Calculated properties

r2SCAN predicts that LiYTe2 (R3m) has a hole mass (harmonic mean over directions) of 1.061 m_e.
PBE+U predicts that Rb2Co2As2O7 (Imm2) has a net magnetic moment of 0.00 μB per atom.
r2SCAN gives NaCuH2S2 (C2) a volume of 19.4 Å³ per atom.
PBE gives a sheet of W2SSe3 (remark: doubtful) an ionization potential of 4.97 eV.
MS2 predicts that FeMo2 (P-3m1) (P-3m1 order with 67% unlike pairs) has a formation energy of 0.11 eV per atom.
PET-OMat-S (machine-learned potential) predicts that LaIn2N3 (P-3m1) has a volume of 14.8 Å³ per atom.
HSE06@PBE gives anti-Ruddlesden-Popper Ca4Sb2O (I4/mmm) (-0.8% biaxial strain in the (001) plane) a calculated smallest direct gap of 1.982 eV.
PET-OMAD-S (machine-learned potential) gives Sr2ZrHfS6 (P-3m1) (at 4.5 GPa) a volume of 21.4 Å³ per atom.